Computed values

PBE+D3(BJ) gives B2NP (P-6m2) a lowest optical phonon at the zone centre (negative if imaginary) of -221.7 cm⁻¹.